DFT-PBE predicts that Li3Ge2 [P4/mbm] has a formation energy from the elements of -0.29 eV atom⁻¹.